At the DFT-r2SCAN level, YInO3 [R-3] shows a bulk modulus B_0 of 160 GPa.